{"compound": "ZrCoSn", "space_group": "P-62m", "method": "r2SCAN", "Zr 4d orbital occupancy per atom": 3.2, "normalized first moment of the occupied Zr 4d projected density of states about EF [eV]": -2.34, "Co 3d orbital occupancy per atom": 7.9, "normalized first moment of the occupied Co 3d projected density of states about EF [eV]": -1.99, "Sn 5s orbital occupancy per atom": 1.3, "normalized first moment of the occupied Sn 5s projected density of states about EF [eV]": -8.35}
{"compound": "La2Pd3PtSn2", "space_group": "P3m1", "method": "r2SCAN", "Pt 5d orbital occupancy per atom": 9.0, "normalized first moment of the occupied Pt 5d projected density of states about EF [eV]": -3.38, "Sn 5s orbital occupancy per atom": 1.4, "normalized first moment of the occupied Sn 5s projected density of states about EF [eV]": -7.91, "Sn 5p orbital occupancy per atom": 2.8, "normalized first moment of the occupied Sn 5p projected density of states about EF [eV]": -2.92}